First-principles data

compound; space group; theory; avg. mh* [mₑ]
AsGa₃Se₂; P3m1; r2SCAN+D4, averaged at 300 K; 0.30
delafossite silver ferrite; R3̄m; r2SCAN+rVV10, averaged at 300 K; 1.71
Be₂N₂Sr; I4/mcm; r2SCAN, averaged at 300 K; 2.39
Cd3ZnGe4O12; I41/a; r2SCAN, averaged at 300 K; 37.09